Calculated properties

Q: What does r²SCAN+U give for cubic Li3VO4 (lithium vanadium oxide) [I-43m]?
A: The density is 3.38 g/cm³ and the energy above competing phases is 72 meV/atom.

Q: What does r2SCAN give for orthorhombic GeNi3Si5 [Imm2]?
A: The density is 5.35 g/cm³, the energy above competing phases is 46 meV/atom, the cohesive energy is 4.87 eV/atom and the states at Fermi level is 0.27 per eV per atom.